KYTe2 [R-3m] was studied in r²SCAN, where its a-axis length equals 4.492 angstrom, its lattice parameter c equals 24.52 angstrom, its theoretical density equals 4.455 g/cm^3, its mean distance to the closest neighbouring atom equals 3.210 angstrom and its minimum distance between any two atoms equals 3.109 angstrom.
Within GGA-PBEsol, Al6N5As [R3, no. 146] is found to have an a-axis length of 5.643 angstrom and a lattice parameter c of 15.68 angstrom.
Within r²SCAN, Al replacing Sn in SnSi2Ge3 [P2_1, no. 4] (1 out of 4) is found to have an a-axis length of 5.724 angstrom, a unit-cell edge length b of 5.676 angstrom, a lattice parameter c of 9.003 angstrom, a mean dopant–neighbour distance over the 4 closest atoms of 2.473 angstrom and a ΔV_atom/V_atom of -1.516 %.
the Pd-Au-Bi compound Pd14AuBi [P4/mmm, no. 123] was studied in r²SCAN, where its a-axis length equals 5.614 angstrom and its lattice parameter c equals 7.912 angstrom.
Within GGA-PBEsol, Cu substituting for Mn in TiMn2Al [P4/mmm] (1 in 16) is found to have an a-axis length of 4.076 angstrom, a lattice parameter c of 3.057 angstrom, a mean dopant–neighbour distance over the 8 closest atoms of 2.574 angstrom and a ΔV_atom/V_atom of -0.100 %.
Within HSE, Cr replacing Sn in ilmenite-type ZnSnO3 [R-3, no. 148] (1 out of 8) is found to have an a-axis length of 5.257 angstrom, a lattice parameter c of 14.09 angstrom, a mean dopant–neighbour distance over the 6 closest atoms of 1.931 angstrom and a ΔV_atom/V_atom of -1.563 %.
Within r²SCAN, HfRh2Ga [I4/mmm] is found to have an a-axis length of 4.212 angstrom and a lattice parameter c of 6.893 angstrom.
Within r²SCAN, Ga replacing Pb (site 2 of 2) in Pb6S5 (lead sulfide) [C2/m, no. 12] (1 out of 18) (remark: doubtful: the cells may differ in a second way, such as a distortion that only some of them made, so their differences needn't come from the stated change) is found to have an a-axis length of 7.148 angstrom, a unit-cell edge length b of 12.48 angstrom, a lattice parameter c of 7.257 angstrom, a mean dopant–neighbour distance over the 5 closest atoms of 2.917 angstrom and a ΔV_atom/V_atom of -0.499 %.
Within r²SCAN, Bi replacing Ta (site 1 of 3) in Hf3Ta4NbC8 (hafnium tantalum niobium carbide) [P2/m, no. 10] (1 out of 8) is found to have an a-axis length of 6.457 angstrom, a unit-cell edge length b of 3.240 angstrom, a lattice parameter c of 9.125 angstrom, a mean dopant–neighbour distance over the 6 closest atoms of 2.360 angstrom and a ΔV_atom/V_atom of 2.997 %.
Ag2MnGeTe4 [I-42m] was studied in GGA-PBEsol, where its a-axis length equals 6.149 angstrom and its lattice parameter c equals 12.61 angstrom.
Zn replacing Ga (next to 4 P) in In5Ga2P6As [R3m, no. 160] (1 out of 6) was studied in r²SCAN, where its a-axis length equals 4.096 angstrom, its lattice parameter c equals 70.77 angstrom, its mean dopant–neighbour distance over the 4 closest atoms equals 2.444 angstrom and its ΔV_atom/V_atom equals -0.247 %.
Within r²SCAN, Zn replacing Ge in Pd2Ge (palladium germanide) [I4/mmm, no. 139] (1 out of 8) is found to have an a-axis length of 4.110 angstrom, a lattice parameter c of 5.807 angstrom, a mean dopant–neighbour distance over the 8 closest atoms of 2.545 angstrom and a ΔV_atom/V_atom of -0.537 %.